Computed values

Calculations on the reaction O-H* + Ru(EtCp)2 → O-Ru(EtCp)* + EtCpH (Ru(EtCp)2 = bis(ethylcyclopentadienyl)ruthenium) at a full inhibitor layer of acetylacetone (enol) (bound by Hacac + OH* → C5H7O2* + H2O; 3.6 per nm²), less one molecule per cell, on non-crystalline Al₂O₃ with 7.2 surface OH groups per square nanometer (1.11 nm² cell, gas at 10 Pa) with transition-state theory on rev-vdW-DF2//r2SCAN+rVV10 (remark: not checked against measurements; an unconfirmed saddle; one patch of a glass that a learned potential made; the separated products may be too high; the slab has a lower form; with estimated vibrations) yield a log10 of the net rate per site in s⁻¹, ignoring competing reactions (150 °C) of -29.6, a log10 of the net rate per site in s⁻¹, ignoring competing reactions (250 °C) of -24.4 and a log10 of the net rate per site in s⁻¹, ignoring competing reactions (350 °C) of -20.9.
With transition-state theory on optB88-vdW//r2SCAN+rVV10, we obtain for the reaction [C11H19O2]* + HfCl4 → Cl* + [C11H19O2]HfCl3* at a full inhibitor layer of 2,2,6,6-tetramethyl-3,5-heptanedione (enol) (bound by Hthd + OH* → C11H19O2* + H2O; 1.7 per nm²) on non-crystalline HfO₂ with 6.7 surface OH groups per square nanometer (1.19 nm² cell, gas at 10 Pa) (remark: not checked against measurements; an unconfirmed saddle; in the adsorbed product the ligand only bridges to the surface; one patch of a glass that a learned potential made; the product can fall back, so it assumes a further step that takes 1 s; with estimated vibrations) a log10 of the net rate per site in s⁻¹, ignoring competing reactions (150 °C) of -2.9, a log10 of the net rate per site in s⁻¹, ignoring competing reactions (250 °C) of -5.0 and a log10 of the net rate per site in s⁻¹, ignoring competing reactions (350 °C) of -6.3.
With transition-state theory on HSE06-D3(BJ)//r2SCAN+rVV10, we obtain for the reaction [C4H9O3P]H* + Hf(OtBu)4 → [C4H9O3P]Hf(OtBu)3* + tBuOH (Hf(OtBu)4 = tetrakis(tert-butoxo)hafnium) at a full inhibitor layer of butylphosphonic acid (bound by BuPO3H2 + OH* → PC4H10O3* + H2O; 3.4 per nm²) on non-crystalline SiO₂ with 4.1 surface OH groups per square nanometer (1.45 nm² cell, gas at 10 Pa) (remark: not checked against measurements; a chelated product may be lower; crowded by its periodic images; from a constrained structure, not a true saddle; one patch of a glass that a learned potential made; the slab has a lower form; the top may be a constrained point on the way into the layer; with estimated vibrations) a log10 of the net rate per site in s⁻¹, ignoring competing reactions (150 °C) of -6.1, a log10 of the net rate per site in s⁻¹, ignoring competing reactions (250 °C) of -6.5 and a log10 of the net rate per site in s⁻¹, ignoring competing reactions (350 °C) of -6.8.
With transition-state theory on optB88-vdW//r2SCAN+rVV10, we obtain for the reaction MoF6 → MoF5* + F* at a full inhibitor layer of bis(dimethylamino)dimethylsilane (bound by SiMe2(NMe2)2 → SiC4H12N* + C2H6N*; 1.3 per nm²) on bare W(110) slab (1.48 nm² cell, gas at 10 Pa) (remark: not checked against measurements; an unconfirmed saddle; other bonds change too; the inhibitors move aside, over an unknown barrier; with estimated vibrations) a log10 of the net rate per site in s⁻¹, ignoring competing reactions (250 °C) of 4.2, a log10 of the net rate per site in s⁻¹, ignoring competing reactions (400 °C) of 4.1 and a log10 of the net rate per site in s⁻¹, ignoring competing reactions (550 °C) of 4.1.
Calculations on the reaction MoF6 → MoF4* + F* + F* on bare Mo(110) slab (1.12 nm² cell, gas at 10 Pa) with transition-state theory on optB88-vdW//r2SCAN+rVV10 (remark: r2SCAN+rVV10 missed its lab check on sticking probabilities; an upper limit; no saddle was found) yield a log10 of the net rate per site in s⁻¹, ignoring competing reactions (150 °C) of 4.2, a log10 of the net rate per site in s⁻¹, ignoring competing reactions (250 °C) of 4.2, a log10 of the net rate per site in s⁻¹, ignoring competing reactions (350 °C) of 4.2 and a log10 of the net rate per site in s⁻¹, ignoring competing reactions (450 °C) of 4.1.
Calculations on the reaction SiH3(nBu) → C4H11Si* + H* (by C-H scission, with the H going to the surface's N; SiH3(nBu) = butylsilane) on pristine TiN(100) (1.16 nm² cell, gas at 10 Pa) with transition-state theory on optB88-vdW//r2SCAN+rVV10 (remark: r2SCAN+rVV10 missed its lab check on sticking probabilities; the product can fall back, so it assumes a further step that takes 1 s; with estimated vibrations) yield a log10 of the net rate per site in s⁻¹, ignoring competing reactions (150 °C) of -13.9, a log10 of the net rate per site in s⁻¹, ignoring competing reactions (250 °C) of -14.0, a log10 of the net rate per site in s⁻¹, ignoring competing reactions (350 °C) of -14.0 and a log10 of the net rate per site in s⁻¹, ignoring competing reactions (450 °C) of -13.9.
Calculations on the reaction RuO4 → RuO3* + O* at a full inhibitor layer of 1,3-dimethylimidazol-2-ylidene (bound by IMe → C5H7N2* + ½ H2; 3.8 per nm²), less one molecule per cell, on bare Ru(0001) slab (1.57 nm² cell, gas at 10 Pa) with transition-state theory on rev-vdW-DF2//r2SCAN+rVV10 (remark: not checked against measurements; a structure isn't fully relaxed; from a constrained structure, not a true saddle; its electronic state is in doubt; other bonds change too; with estimated vibrations) yield a log10 of the net rate per site in s⁻¹, ignoring competing reactions (150 °C) of 4.3, a log10 of the net rate per site in s⁻¹, ignoring competing reactions (250 °C) of 4.3 and a log10 of the net rate per site in s⁻¹, ignoring competing reactions (350 °C) of 4.2.
With transition-state theory on HSE06-D3(BJ)//r2SCAN+rVV10, we obtain for the reaction [C2F3O2]* + Ru(EtCp)2 → EtCp* + [C2F3O2]Ru(EtCp) (Ru(EtCp)2 = bis(ethylcyclopentadienyl)ruthenium) at a full inhibitor layer of CF3COOH (bound by CF3COOH + NH2* → C2O2F3* + NH3; 3.4 per nm²), less one molecule per cell, on amorphous Si₃N₄ film surface with NH₂ and NH site densities of 4.3 and 4.3 nm⁻², respectively (1.16 nm² cell, gas at 10 Pa) (remark: not checked against measurements; from a constrained structure, not a true saddle; its edge-sharing tetrahedra may be unusually reactive; one patch of a glass that a learned potential made; the final products' energy is unknown; the slab has a lower form; with estimated vibrations) a log10 of the net rate per site in s⁻¹, ignoring competing reactions (150 °C) of -55.5, a log10 of the net rate per site in s⁻¹, ignoring competing reactions (250 °C) of -45.2 and a log10 of the net rate per site in s⁻¹, ignoring competing reactions (350 °C) of -38.1.
Calculations on the reaction [C4H9S]* + CoCp2 → C5H5* + [C4H9S]Co(C5H5) (CoCp2 = bis(cyclopentadienyl)cobalt) at a full inhibitor layer of butanethiol (bound by BuSH → C4H9S* + ½ H2; 6.1 per nm²) on bare Cu(111) (1.48 nm² cell, gas at 10 Pa) with transition-state theory on r2SCAN+rVV10 (remark: not checked against measurements; an inhibitor lifts off the surface, over an unknown barrier; from a constrained structure, not a true saddle; the final products' energy is unknown; with estimated vibrations) yield a log10 of the net rate per site in s⁻¹, ignoring competing reactions (150 °C) of -54.0, a log10 of the net rate per site in s⁻¹, ignoring competing reactions (250 °C) of -44.0 and a log10 of the net rate per site in s⁻¹, ignoring competing reactions (350 °C) of -37.1.
Calculations on the reaction OH* + BuPO3H2 → O2P(OH)Bu* + H2O (BuPO3H2 = butylphosphonic acid) on OH-covered Cu₂O(100) (5.6 bridging OH per nm²), a model for native Cu oxide (1.43 nm² cell, gas at 10 Pa) with transition-state theory on HSE06-D3(BJ)//r2SCAN+rVV10 (remark: r2SCAN+rVV10 missed its lab check on sticking probabilities) yield a log10 of the net rate per site in s⁻¹, ignoring competing reactions (150 °C) of 4.3, a log10 of the net rate per site in s⁻¹, ignoring competing reactions (250 °C) of 4.3, a log10 of the net rate per site in s⁻¹, ignoring competing reactions (350 °C) of 4.2 and a log10 of the net rate per site in s⁻¹, ignoring competing reactions (450 °C) of 4.0.
Calculations on the reaction Si-H* + MoO2Cl2 → Si-(MoO2Cl2·H)* on Si(100)-(2×1), with one OH and one H on each dimer, and every OH on the same side of the row (1.18 nm² cell, gas at 10 Pa) with transition-state theory on rev-vdW-DF2//r2SCAN+rVV10 (remark: this method missed its lab check on sticking probabilities; the product can fall back, so it assumes a further step that takes 1 s; with estimated vibrations) yield a log10 of the net rate per site in s⁻¹, ignoring competing reactions (150 °C) of -5.0, a log10 of the net rate per site in s⁻¹, ignoring competing reactions (250 °C) of -6.8, a log10 of the net rate per site in s⁻¹, ignoring competing reactions (350 °C) of -8.0 and a log10 of the net rate per site in s⁻¹, ignoring competing reactions (450 °C) of -8.8.
Calculations on the reaction HfCpCl3 → HfCl3* + C5H5* (HfCpCl3 = trichloro(cyclopentadienyl)hafnium) on bare Pt(111) slab (1.07 nm² cell, gas at 10 Pa) with transition-state theory on r2SCAN+rVV10 (remark: this method missed its lab check on sticking probabilities; a lower path may exist; its electronic state is in doubt; the saddle covers only part of the step; with estimated vibrations) yield a log10 of the net rate per site in s⁻¹, ignoring competing reactions (150 °C) of 4.1, a log10 of the net rate per site in s⁻¹, ignoring competing reactions (250 °C) of 4.1, a log10 of the net rate per site in s⁻¹, ignoring competing reactions (350 °C) of 4.1 and a log10 of the net rate per site in s⁻¹, ignoring competing reactions (450 °C) of 4.0.
Calculations on the reaction O-H* + Ru(EtCp)2 → O-Ru(EtCp)* + EtCpH (Ru(EtCp)2 = bis(ethylcyclopentadienyl)ruthenium) at a full inhibitor layer of butanethiol (bound by BuSH + OH* → C4H9S* + H2O; 2.7 per nm²) on non-crystalline TiO₂ with 4.1 surface OH groups per square nanometer (1.46 nm² cell, gas at 10 Pa) with transition-state theory on HSE06-D3(BJ)//r2SCAN+rVV10 (remark: not checked against measurements; an unconfirmed saddle; one patch of a glass that a learned potential made; the separated products may be too high; with estimated vibrations) yield a log10 of the net rate per site in s⁻¹, ignoring competing reactions (150 °C) of -23.3, a log10 of the net rate per site in s⁻¹, ignoring competing reactions (250 °C) of -19.2 and a log10 of the net rate per site in s⁻¹, ignoring competing reactions (350 °C) of -16.3.